DFT results

Within GGA-PBEsol, a neutral Si-on-Ge antisite in GeSi4C (P3m1) (24-atom cell) is found to have a D(E) averaged from about 0.4 eV below to about 0.4 eV above E_F of 0.143 states/eV per atom.